According to DFT-r2SCAN, LiBO2 in I-42d (metal: Li, role: anode) has an average voltage vs. Li down to 0.05 V of 0.51 V, a specific capacity for lithium down to 0.05 V of 2155 mAh/g and a ΔV/V (Li half-cell, discharged to 0.05 V) of 144 %.